Task: estimate the r²SCAN result for HfZr3Se6 (space group C2/m).
Answer: average Bader volume of Hf 13.8 Å3, average Bader volume of Zr 14.3 Å3 and average Bader volume of Se 29.1 Å3

Q: What does r²SCAN give for Y8Sn5Sb (space group I-4)?
A: The calculated band gap is 0.0 eV.